Computed values

A nanosheet of SnPtSe$_3$S was studied in MACE-MPA-0 (machine-learned potential), where its alloy formation energy referenced to the corresponding SnPtSe$_4$ and SnPtS$_4$ sheets equals -6.012 meV/atom.